First-principles data

* (10-10)-oriented epsilon-tantalum nitride surface [P-62m], 12.0 Å film: AM05 (remark: doubtful: the k-mesh, or the interpolation on it, may be too coarse) density of states N(E) averaged over approximately EF ± 0.2 eV 0.352 states/eV per atom
* wilkmanite (trinickel tetraselenide) [C2/m], (001) face, 5.3 Å film: PBEsol density of states N(E) averaged over approximately EF ± 0.2 eV 0.827 states/eV per atom
* (10-10)-oriented trigonal Zr3CN2 surface [P-3m1], 5.6 Å film: RPBE density of states N(E) averaged over approximately EF ± 0.2 eV 0.511 states/eV per atom
* anti-CdI2-type dititanium oxide: PBEsol density of states N(E) averaged over approximately EF ± 0.2 eV 0.362 states/eV per atom
* FeTi2S4 [C2/m], (001) surface, 15.0 Å film: PBE (remark: doubtful) density of states N(E) averaged over approximately EF ± 0.2 eV 0.576 states/eV per atom
* tetragonal V2MnFe intermetallic [P4/mmm]: BLYP density of states N(E) averaged over approximately EF ± 0.2 eV 0.940 states/eV per atom, mean Fermi velocity ⟨vF⟩ 2.610 10⁵ m/s, spin polarization near EF 44.58 %, maximum atom-resolved spin moment 0.776 μB
* CsCl-type RuSi [Pm-3m], (110) surface, 12.5 Å film: SCAN density of states N(E) averaged over approximately EF ± 0.2 eV 0.282 states/eV per atom
* orthorhombic niobium iridium germanide (NbIrGe) [Pnma], (001) face, 3.7 Å film: PBE density of states N(E) averaged over approximately EF ± 0.2 eV 0.784 states/eV per atom
* monoclinic Ta2W2Mo3 intermetallic [C2/m]: r2SCAN density of states N(E) averaged over approximately EF ± 0.2 eV 0.407 states/eV per atom
* MnP-type zirconium monotelluride: PBE density of states N(E) averaged over approximately EF ± 0.2 eV 0.427 states/eV per atom
* tetragonal copper arsenide (Cu2As) [P4/nmm], (001) face, 17.8 Å film: LDA density of states N(E) averaged over approximately EF ± 0.2 eV 0.414 states/eV per atom
* orthorhombic ordered PdGe0.5Si0.5 [Pmn21]: PBEsol density of states N(E) averaged over approximately EF ± 0.2 eV 0.251 states/eV per atom